DFT results

Formula, Symmetry, System, Method, Remark, Result
B₃Cd₄O₁₀Y, "Cm, #8", n-type carriers, r²SCAN with spin–orbit coupling, -, Seebeck coefficient at 600 K and a carrier concentration of 1e+18 cm⁻³ -466 μV K⁻¹; Seebeck coefficient at 600 K and a carrier concentration of 1e+19 cm⁻³ -272 μV K⁻¹; Seebeck coefficient at 600 K and a carrier concentration of 1e+20 cm⁻³ -105 μV K⁻¹
P₁₀Si₇Sr, "P1, #1", -, r²SCAN with spin–orbit coupling, "The undoped crystal's own electrons and holes change the coefficient by 10 μV/K or more up to 10¹⁹ per cm³ at 900 K, and the second set's often at heavier doping and lower temperature too. Those values hang on the gap, and on giving electrons and holes the same relaxation time. r2SCAN usually makes a gap too narrow. HSE06 gives these bands a gap of 1.36 eV", σ/τ at zero doping and T = 600 K 0.00055 ×10¹⁸ per Ω m s; σ/τ at zero doping and T = 900 K 0.025 ×10¹⁸ per Ω m s
1T-PtS₂, -, -, r²SCAN+rVV10, -, 1D u_rms(Pt) at 0 K 0.029 Å; 1D u_rms(S) at 0 K 0.046 Å
In₃N₂Y₉, "P3̄m1, #164", -, r²SCAN, -, 1D u_rms(Y) at 0 K 0.041 Å; 1D u_rms(In) at 0 K 0.040 Å; 1D u_rms(N) at 0 K 0.059 Å